Formula; Symmetry; System; Functional; Remark; Result
tetradymite-type Sb₂SeTe₂; R3̄m; Fe replacing Sb, 1 in 14; mBEEF; -; "net spin magnetisation per cell 5.002 μ_B; maximum local spin moment 3.643 μ_B"
Ga₇SeN₈; Cm; close pair; GGA-PBEsol; -; binding energy E_b of the defect pair (negative for attraction) -1.272 eV
Sr₂AlBiO₆; P2₁/c; neutral missing O atom (site 2 of 3), 40-atom cell, from the pure elements; r²SCAN; -; defect formation energy 2.11 eV
KLiCrO₄(100) surface; I4̄; 8.3 Å film; PET-MAD-S 1.6 (machine-learned potential); -; E_surf 0.27 J/m2
KInTe₂(100) surface; I4/mcm; 17.1 Å film; PBEsol+D3; -; calculated bandgap energy 1.28 eV
BaSrCrO₄; P2₁/m; -; SevenNet-l3i5 (machine-learned potential); -; lowest optical phonon frequency at Γ (imaginary shown as negative) -34.47 cm^-1
BiSO3F; P21/m; (010) surface, 10.6 Å film; HSE; doubtful: it includes the strain energy of another functional's geometry; E_surf 0.27 J/m2
Mg₃IrAu₂; P4/mmm; -; r²SCAN; -; E_form -0.53 eV atom⁻¹
CrMoCN(112̄0) surface; P3m1; 4.2 Å film; r²SCAN; -; average DOS within approximately ±0.2 eV of the Fermi level 0.752 states/eV per atom
ordered HfS₁.₂₅Se₀.₇₅; P3m1; Sc replacing Hf (site 2 of 4), 1 in 12; OFR2; doubtful; "net spin magnetisation per cell 0.099 μ_B; maximum local spin moment 0.014 μ_B"
Ca4RhAu3; R-3m; (10-10) surface, 7.2 Å film; r2SCAN+D3(BJ)+SOC; doubtful: it includes the strain energy of another functional's geometry; E_surf 1.06 J/m2
Au₆Cu₅(001) surface; Immm; 11.8 Å film; MACE-MPA-0 (machine-learned potential); -; E_surf 0.93 J/m2
ZrTa₃C₄; Pmmm; Ti replacing Zr, 1 in 4; r2SCAN+SOC; -; average DOS within approximately ±0.4 eV of the Fermi level 0.312 states/eV per atom
D022 VAl3; I4/mmm; Ti substituting for Al (site 2 of 2), 1 in 27; r2SCAN+SOC; doubtful: it includes the strain energy of another functional's geometry; substitutional energy 0.73 eV
RuCoCu2; P4/mmm; Pd substituting for Ru, 1 in 9; HSE03; doubtful; net spin magnetisation per cell 30 μ_B
Co3Ni; I4/mmm; -; SevenNet-l3i5 (machine-learned potential); -; "c44 137.5 GPa; ν_VRH 0.303; longitudinal wave velocity of the polycrystalline aggregate 5.835 km s⁻¹; v_t (polycrystal) 3.102 km s⁻¹; Θ_D (elastic) 465.5 K"
V₄Rh(010) surface; C2/m; 6.2 Å film; GGA-PBEsol; -; average DOS within approximately ±0.2 eV of the Fermi level 1.224 states/eV per atom
FeCuO3; R-3; neutral Fe interstitial, 40-atom cell; r²SCAN; not the ground state; "net spin magnetisation per cell 26 μ_B; maximum local spin moment 3.809 μ_B"
Sc₂Mo₂C₃; C2/m; -; PET-OMat-S (machine-learned potential); -; E_form -0.50 eV atom⁻¹
ZrCr₆Ge₆(101̄1) surface; P6/mmm; 3.8 Å film; HSE; -; calculated bandgap energy 0.00 eV
ordered W₀.₅Mo₀.₅; -; (111) slab, about 7 Å thick, with Nb for the outermost W; HISS; -; vacuum work function 3.47 eV
Mg₈AuAl₂; Immm; -; r²SCAN; -; "lattice parameter a 4.805 Å; cell length b 6.578 Å; unit-cell edge length c 14.29 Å"
double perovskite Sc₂MnNiO₆(010) surface; -; 5.3 Å film; HSE; not the ground state; E_surf 1.53 J/m2
Ti3Ga2N; P4132; S substituting for N, 1 in 4; GGA-PBEsol; -; substitutional energy 0.76 eV
Sr₂AlO₃H; I4mm; -; SCAN0; -; "calculated largest gap near E_F 6.287 eV; calculated HOMO-LUMO energy gap ΔE_HL 6.287 eV"
Co5Ge; Cmmm; neutral Co vacancy (site 3 of 3), 36-atom cell, Co-rich; PET-OMat-S (machine-learned potential); -; defect formation energy 1.58 eV
Ag₃TeSeS₂F; Cm; -; HSE; -; E_form -0.38 eV atom⁻¹
Al4NPAs2; Pmm2; -; GFN1-xTB (tight binding); -; "G_Hill 32.49 GPa; isotropic Young's modulus in the Voigt–Reuss–Hill (VRH) scheme 84.61 GPa; frequency of the highest optical mode at Γ in the computed cell 478.7 cm^-1; ν_VRH 0.302; estimated Vickers hardness (empirical correlation) 4.906 GPa; longitudinal wave velocity of the polycrystalline aggregate 5.845 km s⁻¹"
ordered MoSe₁.₅Te₀.₅; P3m1; Fe replacing Mo (next to 3 Se and 3 Te), 1 in 8; DFT-LDA; doubtful: it includes the strain energy of another functional's geometry; substitutional energy 1.81 eV
IrCo₃Ni₂(112̄0) surface; P3m1; 7.7 Å film; HSE; -; calculated bandgap energy 0.00 eV
WMo₂NbC₄; Imm2; -; MACE-MPA-0 (machine-learned potential); -; E_form -0.12 eV atom⁻¹
HfWSi2C4; P3m1; In substituting for Si (site 1 of 2), 1 in 8; GGA-PBEsol; -; substitutional energy 2.84 eV